Formula; Symmetry; Method; ν of the strongest IR band [1/cm]; IR intensity of the most intense mode [km/mol]; Total infrared absorption intensity [km/mol]; max. polar LO freq. [1/cm]
double perovskite CoO6Sr2U; -; r2SCAN+U and HSE06; 535; 1463; 7669; 684
FeOCl-type INZr; -; r2SCAN+rVV10 and r2SCAN; 412; 2340; 4658; 670
CaCoN3; No. 12; r2SCAN and HSE06; 1847; 7873; 9274; 1972
AsB3O6; No. 5; DFT (r2SCAN); 1396; 2694; 10797; 1542